Si₃N₄ on polar-face Al₀.₂₅Ga₀.₇₅N, N atom (bonded to 1 Si at 1.94 Å and 3 Ga at 1.97 to 2.13 Å; 1.9 Å from the defect's centre; 0.6 Å into the Al0.25Ga0.75N from the interface at the N face (000-1) of Al0.25Ga0.75N) at a Si dangling bond (backed by three N) (charge +1; 0.6 Å into the amorphous Si3N4 from the interface at the N face (000-1) of Al0.25Ga0.75N) in a stack by HSE06 ΔSCF (remark: atoms' shifts narrowly missed their lab check; one small model of the interface) -> N 1s CLS vs. the same atom with the defect absent 1.82 eV